Computed values

## RbS2Te [#1]
DFT-HSE06 results
calculated Eg: 2.14 eV

## BaWO4 [P21/m], (001) surface, 14.6 Å film
DFT-HSE06 results
calculated Eg: 4.10 eV

## (100) Sb2Sr2Te surface [#139], film thickness 8.6 Å
DFT-HSE06 results
calculated Eg: 0.90 eV

## PdPtNi6B4 [Amm2]
DFT-PBEsol results
calculated Eg: 0.00 eV